Calculations on In3Te2SeS in P-1, triclinic with DFT (PBEsol) yield an atomic volume of 27 Å³ per atom.

With rVV10, we obtain for ZnGa2SiAs4 in I-42m, tetragonal an atomic volume of 23 Å³ per atom.